MACE-MPA-0 (machine-learned potential) predicts that monoclinic GaAl2As3 [Cm] has an energy relative to the Cm order with 39% unlike pairs of 1.228 meV/atom.
GGA-PBEsol predicts that CdHgTe2 [Cm] has an energy relative to the Cm order with 39% unlike pairs of 0.122 meV/atom.